Compound, Space group, Theory, Remark, Electron effective mass [m0]
tetragonal KNa3O2, P-4m2, HLE16, -, 0.52
rhombohedral CaBi2TiO6, R3, DFT-PBEsol, -, 1.45
tetragonal Ta2Nb2Co4Si3Ge, I-42m, mBJ, -, 0.23
monoclinic KNaLi2Be4Sb2P2, Cm, DFT (r2SCAN), doubtful: the gap is so narrow that the bands may be inverted, 0.50
rhombohedral cesium hexafluoroosmate(V) (CsOsF6), R-3m, PBEsol+U, -, 4.97
wurtzite-stannite ZnAg2SiS4, -, DFT-PBEsol, -, 0.19
BaSr2CoSi2O8, P-3m1, PBEsol+U, -, 2.06
rhombohedral Mg2SnSiO6, R3, DFT-PBEsol, -, 0.37
orthorhombic Pd3MgO6, Cmmm, r2SCAN+rVV10, -, 1.37
monoclinic HfTiSi4C6, Cm, DFT (r2SCAN), -, 0.36
rhombohedral potassium hexafluoroiodate (KIF6), R-3, DFT-PBEsol, doubtful, 2.84
monoclinic H2Pb2SOI2, Cm, optB86b-vdW, -, 0.35